Task: estimate the r²SCAN result for tetragonal Co1 Fe1 La6 Sn2 (I4mm, no. 107) (uniaxial [100] strain of -3%).
Answer: DOS within ~0.2 eV of EF 0.577 states/eV per atom